Calculated properties

Pb5SnSiC (I-4, #82) was studied in SOGGA (remark: doubtful: it includes the strain energy of another functional's geometry), where its enthalpy of mixing ΔH_mix from the I-4 end members SnPb5Si2 and SnPb5C2 equals 8.038 meV/atom.